Q: What does PBEsol give for Nb substituting for V in VAl4O7 (Cmcm) (1 in 4) (remark: doubtful)?
A: The substitution energy is 1.37 eV.

Task: estimate the PBEsol result for In substituting for Mg (site 1 of 3) in CaMg5As4 (P-3m1) (1 in 35).
Answer: substitution energy 1.55 eV

Q: What does PET-OMAD-S (machine-learned potential) give for a Zn_Ag center in AgCu7 (No. 69) (1 of 4 replaced)?
A: The substitution energy is -0.67 eV.

Q: What does HSE06 give for Mg substituting for Zn (12-fold site) in YPd4Zn8 (C2/m) (1 in 16)?
A: The substitution energy is -0.05 eV.